With r2SCAN, we obtain for La2IrAl3 (P63/mmc) an electric field gradient V_zz at Ir of 5.05 ×10²¹ V/m² and an EFG asymmetry parameter η at the Ir site of 0.00.

Calculations on MgCoFeO4 (P4122) with r²SCAN+U yield a band gap pressure coefficient of -1.8 meV/GPa, a calculated volume deformation potential of the band gap a_V of 0.36 eV, a calculated volume deformation potential of the minimum direct band gap of -0.09 eV, a logarithmic derivative of the magnetic moment with respect to volume of 0.61 and a K of 194 GPa.

Calculations on Sr2Zn (I4/mmm) with r2SCAN yield a Sr-4d N(E_F) per eV per Sr atom of 0.54 and a Zn-3d N(E_F) per eV per Zn atom of 0.004.

Calculations on Mg5AuZn2 (I4/mcm) with r2SCAN yield an electric field gradient V_zz at Au of 9.06 ×10²¹ V/m², an EFG asymmetry parameter η at the Au site of 0.00, an Au quadrupolar coupling constant C_Q (absolute value) of 120 MHz and a highest Au NQR frequency of 59.9 MHz.

With HSE06, we obtain for Cu(Hf) in amorphous HfO2 (mean across sites) (remark: this method failed its lab check; a learned potential made the glass) a U_eff (q = -2) of 2.15 eV.

Calculations on Ba2IrAgN (P4/mmm) with r²SCAN+rVV10 yield an electric field gradient V_zz at Ir of -58.0 ×10²¹ V/m² and an EFG asymmetry parameter η at the Ir site of 0.00.

Calculations on LuIrSi (Pnma) with r2SCAN yield an Ir quadrupolar coupling constant C_Q (absolute value) of 308 MHz and a highest Ir NQR frequency of 170 MHz.

With r2SCAN, we obtain for ScAg3Au (Cm) an electric field gradient V_zz at Au of -9.73 ×10²¹ V/m² and an EFG asymmetry parameter η at the Au site of 0.13.

With r²SCAN with HSE06 band edges, we obtain for Al on Ge's site in BaGe4O9 (P321) (site 1a at 0 0 0, in the growth that favours it most) an E_form at the VBM (q = 0) of 1.58 eV and an E_form at the VBM (q = -1) of 3.28 eV.

Calculations on Y3Al2 (P42/mnm) with r2SCAN yield a distance to the convex hull of 0.0 meV per atom, a cohesive energy of 4.31 eV/atom, a N(E_F) of 0.67 per eV per atom, a bare Sommerfeld coefficient of 7.90 mJ/(mol K²) and a density of 4.09 g/cm^3. Experimentally, Y3Al2 (phase not stated) has a density of 4.101 g/cm³ (X-ray density).

Calculations on the 193Ir Mössbauer spectrum of RuIrZn (I4mm) with r2SCAN yield an Ir Mössbauer ΔE_Q of 0.13 mm/s, an electric field gradient V_zz at Ir of 0.84 ×10²¹ V/m² and an EFG asymmetry parameter η at the Ir site of 0.00.

With r²SCAN+SOC, we obtain for Ba2VS4 (I4/mmm) a magneto-crystalline anisotropy energy density K_MCA of 0.015 MJ/m³ and a MCA energy of 0.016 meV per magnetic atom.

With r²SCAN+U+rVV10, we obtain for Ag3MnBr2Cl6 (P-1) a n(Cl 3p) per atom summed over filled states of 5.5 and a band center ε_3p − E_F of occupied Cl states of -2.87 eV.

With r²SCAN with HSE06 band edges, we obtain for Mn on Sc's site in YSc3Se6 (P21/m) (site 2e at 0.71 0.25 0.98, in the growth that favours it most) a defect formation energy with E_F halfway between the VBM and CBM of 0.34 eV.

Calculations on SrIrSn2 (P21/m) with r2SCAN yield an Ir quadrupolar coupling constant C_Q (absolute value) of 81.4 MHz and a highest Ir NQR frequency of 45.4 MHz.

With r²SCAN with HSE06 band edges, we obtain for W(Sb) in PbSb2O6-type CaSb2O6 (in the growth environment that most promotes this defect) a defect formation energy with E_F halfway between the VBM and CBM of 0.23 eV.